crystal; space group; case; functional; remark; sensitivity of the defect formation energy to biaxial tensile strain in the (001) plane, charge state -1, electron chemical potential at the VBM [meV/%]; rate of change of formation energy with axial tensile strain, stress applied along [100] only, charge -1, electron chemical potential at the valence band maximum [meV/%]
θ-Al2O3; C2/m; Mg on Al's site next to N on O's site, in its lowest form at each charge; HSE06; "the pair may not be bound; the supercell may bias an open shell's anisotropy; not checked against measurements"; -197; -45